DFT results

At the RPBE//r²SCAN+rVV10 level, iodoethane adsorbed on bare (100) face of TiN (A = 1.16 nm² per cell) (remark: not checked against measurements) shows an energy change on adsorption of the intact molecule (negative if bound) of 0.19 eV.

According to rev-vdW-DF2//r²SCAN+rVV10, GaCl3 adsorbed on a full inhibitor layer of aniline (bound by aniline + OH* → C6H6N* + H2O; 4.2 per nm²), less one molecule per cell, on a-HfO2 with an OH site density of 6.7 sites/nm² (A = 1.19 nm² per cell) (remark: not checked against measurements; one patch of a glass that a learned potential made) has an energy change on adsorption of the intact molecule (negative if bound) of -1.00 eV.

According to optB88-vdW//r²SCAN+rVV10, (1-ethyl-1,4-cyclohexadiene)(ethylbenzene)ruthenium adsorbed on clean Cu(111) (A = 1.48 nm² per cell) (remark: not checked against measurements) has an energy change on adsorption of the intact molecule (negative if bound) of -1.11 eV.

At the rev-vdW-DF2//r²SCAN+rVV10 level, Mo(CO)6 adsorbed on a full inhibitor layer of (dimethylamino)dimethyl(octyl)silane (bound by SiMe2(nOct)(NMe2) → SiC11H26N* + CH3*; 1.3 per nm²), less one molecule per cell, on clean W(110) (A = 1.48 nm² per cell) (remark: not checked against measurements) shows an energy change on adsorption of the intact molecule (negative if bound) of -0.48 eV.

At the r²SCAN+rVV10 level, MoCl5 adsorbed on a full inhibitor layer of (dimethylamino)dimethyl(octyl)silane (bound by SiMe2(nOct)(NMe2) + H* → SiC10H23* + C2H7N; 2.8 per nm²) on a-SiO2 with an OH site density of 4.1 sites/nm² (A = 1.45 nm² per cell) (remark: not checked against measurements; one patch of a glass that a learned potential made; the slab has a lower form) shows an energy change on adsorption of the intact molecule (negative if bound) of -0.83 eV.

At the rev-vdW-DF2//r²SCAN+rVV10 level, TiBr4 adsorbed on a full inhibitor layer of butanethiol (bound by BuSH → C4H9S* + ½ H2; 5.7 per nm²) on clean Ru(0001) (A = 1.57 nm² per cell) (remark: not checked against measurements) shows an energy change on adsorption of the intact molecule (negative if bound) of -0.65 eV.